At the r2SCAN level, Ti-doped Σ3 (111)[11̄0] symmetric tilt grain boundary of fcc Cu (Γ = 1/0.66 atoms/nm²) (remark: this method missed its lab check) shows a segregation energy from a substitutional site in bulk Cu (negative if bound) (most stable site) of 0.01 eV.